DFT results

| Crystal | Space group | System | Method | Remark | Result |
|---|---|---|---|---|---|
| orthorhombic BaSrCa₂Cu₂N₂ | Amm2 | - | PET-OMat-S (machine-learned potential) | - | shear modulus (Hill average) 25.27 GPa; Young's modulus (Hill average) 63.17 GPa; highest zone-centre vibration of the computed cell 396.9 cm⁻¹; energy of mixing from SrCaCuN and BaCaCuN in the Cmcm structure 1.726 meV/atom; Poisson's ratio (Hill average) 0.250; longitudinal speed of sound in a polycrystal 4.260 km/s |
| Ge2AlTaO6 | - | sheet | LDA+U | - | electron affinity 3.33 eV |
| trigonal SrSn₂Te₃ | P3̄m1 | (112̄0) surface, thickness t = 11.3 Å | hybrid DFT (HSE06) | - | electron affinity 3.41 eV |
| monoclinic In₂Ga₆Se₇S | Cm | - | HSE06+D3 | - | lattice constant a 20.02 Å; lattice constant b 3.799 Å; lattice constant c 13.21 Å; density 4.913 g/cm³; mean distance to the nearest neighbour 2.461 Å; β of the conventional cell 124.0 ° |
| tetragonal Ni₅InTe | P4/mmm | neutral nickel-on-tellurium antisite defect (NiTe), 28-atom supercell | hybrid DFT (HSE06) | - | net spin moment of the cell 0.964 μB; largest spin moment on one atom 0.964 μB |
| TiNb3Ni4 | I4mm | - | TM | doubtful: it includes the strain energy of another functional's geometry | formation energy -0.20 eV per atom |
| tetragonal Cd₂HgSTe₂ | I4̄m2 | - | DFT (LDA) | - | volume 30.1 Å³ per atom |
| monoclinic Ga₄AlIn₃As₄Sb₄ | Cm | - | vdW-DF-C09 | doubtful: it includes the strain energy of another functional's geometry | energy of mixing from GaAlAsSb and GaInAsSb in the P2/m structure 0.982 meV/atom |
| rhombohedral Pd₂Ni₃ | R3̄m | (101̄1) surface, thickness t = 6.8 Å | vdW-DF2 | - | work function 5.27 eV |
| orthorhombic scandium niobate | Pnc2 | niobium-site molybdenum (MoNb), 1-in-4 replacement | DFT (r2SCAN) | - | net spin moment of the cell 1 μB; largest spin moment on one atom 0.560 μB |
| orthorhombic Rh₂B | Pnma | (010) surface, thickness t = 3.8 Å | DFT (r2SCAN) | - | surface energy 1.93 J/m² |
| monoclinic Sn₂SiTeSe₂S | Cm | - | DFT-PBEsol | doubtful: the cell and its end members may not have kept one structure | energy of mixing from Sn2SiSe3S and Sn2SiTe3S in the Cm structure -11.66 meV/atom |
| trigonal ordered Hf₀.₅Zr₁.₅N | P3̄m1 | neutral vacant hafnium site (VHf), 36-atom supercell, elemental reference states | DFT (r2SCAN) | - | formation energy 3.68 eV |
| Hf2CoN2 | I4/mmm | - | DFT-PBEsol | - | bulk modulus 267 GPa |
| Ni5AuSn2 | Ama2 | neutral Au vacancy, 48-atom cell | vdW-DF2 | - | density of states within about 0.4 eV of the Fermi level 0.699 states/eV per atom |
| hexagonal La₃TiBi₅ | P6₃/mcm | lanthanum-site calcium (CaLa), 1-in-12 replacement | DFT-PBEsol | - | substitution energy 0.57 eV |
| monoclinic Bi₂SbGaTe₆ | Pm | sheet, 1L nanosheet | rVV10 | - | cleavage energy 0.46 J/m² |
| CdGa2GeO6 | C2/c | (001) surface, 10.5 Å film | DFT-PBEsol | - | ionization energy 7.05 eV |
| Rh2Pt | Pnma | (100) surface, 10.8 Å film | DFT (LDA) | - | calculated band gap 0.00 eV |
| GaAlNP | P-4m2 | C substituting for N, 1 in 8 | DFT (r2SCAN) | - | lattice constant a 3.472 Å; lattice constant c 10.08 Å; mean distance from the doped site to its 4 nearest neighbours 1.998 Å; change in volume per atom 0.383 % |
| TiPdGe | P-62m | - | hybrid DFT (HSE06) | doubtful: the average over energy may be far from the value at the Fermi level itself, and can even change the other way | density of states within about 0.4 eV of the Fermi level 0.346 states/eV per atom |
| orthorhombic Cs₂Pt₂NiSe₄ | Fmmm | (110) surface, thickness t = 11.3 Å | PET-OMat-S (machine-learned potential) | - | surface energy 0.61 J/m² |
| rhombohedral HfTeHI | R3m | neutral tellurium-on-iodine antisite defect (TeI), 28-atom supercell | r²SCAN+D3(BJ)-ATM | - | calculated widest gap near the Fermi level 1.760 eV; calculated gap between filled and empty levels 0.000 eV |
| tetragonal PdSi₃P₄ | I4̄2m | silicon-site bismuth (BiSi) (site 2 of 2), 1-in-12 replacement | DFT (r2SCAN) | - | substitution energy 1.93 eV |
| tetragonal Cs₄BaSrCd₂As₄ | I4̄2m | - | B3LYP | - | volume 39.6 Å³ per atom |
| Pd5AuIn6 | P2/m | (001) surface, 14.0 Å film | DFT-PBEsol | - | surface energy 0.88 J/m² |
| hexagonal Mg₃PdAl₃SnGe | P6̄ | - | MACE-MPA-0 (machine-learned potential) | - | volume 19.2 Å³ per atom |
| tetragonal Sc₂AgGa | P4/mmm | (110) surface, thickness t = 11.7 Å | DFT (LDA) | - | density of states within about 0.2 eV of the Fermi level 0.966 states/eV per atom |
| tetragonal SrAu₄ZnIn | I4̄m2 | (100) surface, thickness t = 7.1 Å | hybrid DFT (HSE06) | - | work function 4.18 eV |
| tetragonal Ba₂Ti₂O₅ | P4/mmm | neutral vacant barium site (VBa) (8-fold site), 36-atom supercell | hybrid DFT (HSE06) | - | density of states within about 0.4 eV of the Fermi level 0.284 states/eV per atom |
| Rh3Sn | P63/mmc | (10-10) surface, 9.6 Å film | OFR2 | - | density of states within about 0.2 eV of the Fermi level 0.902 states/eV per atom |
| rhombohedral Pb₃SnS₄ | R3̄m | (101̄0) surface, thickness t = 4.8 Å | DFT (LDA) | - | electron affinity 4.44 eV |